Task: estimate the HISS result for a Si vacancy near the interface of amorphous SiO2 on amorphous InGaZnO4 (distance from interface 1 into the amorphous SiO2: 1.8 Å) (remark: one site in one model; a metastable level in HSE06; includes a wider rearrangement of the stack; an unsure charge correction; the same calculation in HSE06 missed its lab check).
Answer: thermodynamic transition level ε(-1/-2) relative to the valence band maximum of amorphous InGaZnO4 1.87 eV